DFT results

Formula & System & Method & Remark & Reactant adsorption energy (negative if bound) [eV] & ΔE (separated reactants → separated products) [eV] & Reaction energy ΔE$_r$ (free reactants to adsorbed products, desorption excluded) [eV] & Energy required to desorb the volatile reaction product [eV] \\
\hline
slab of Si(111) whose top-layer atoms are each capped with one H & etch step (*Si)SiBr3 + H2O(g) → *SiH + SiBr3(OH)(g) (H2O breaking the last Si-Si back bond), lateral cell size: 1.15 nm² & HSE06-D3(BJ)//r²SCAN+rVV10 & not checked against measurements & -0.19 & -0.13 & -0.60 & 0.47 \\